DFT results

formula, space group, system, method, result
Mg4Sn3Ge3O16, P3m1, "neutral O vacancy (next to 2 Ge and 1 Mg), 26-atom cell", DFT (r2SCAN), computed widest band gap in the vicinity of the Fermi level 2.046 eV; computed E_LUMO − E_HOMO 2.046 eV
SrCa8Mg4, No. 139, -, PET-OMAD-S (machine-learned potential), GH 11.08 GPa; Young's modulus (Voigt–Reuss–Hill average) 28.03 GPa; C11 39.34 GPa; C12 9.10 GPa; C13 11.63 GPa; C33 35.90 GPa